Calculated properties

At the harmonic transition-state theory on optB88-vdW//rev-vdW-DF2 level, the surface reaction PF3_ads → PF2_ads + F_ads on single-crystal Rh(100) (remark: the same calculation in rev-vdW-DF2 missed its lab check on barriers) shows a log10 k_fwd (s⁻¹) at 200 °C of 3.2, a log10 k_fwd (s⁻¹) at 300 °C of 4.9, a log10 k_fwd (s⁻¹) at 400 °C of 6.1, a log10 k_b (s⁻¹ per site, unit coverages) at 300 °C of 5.3 and a log10 γ at 300 °C, γ = reaction probability per gas-surface collision of 0.0.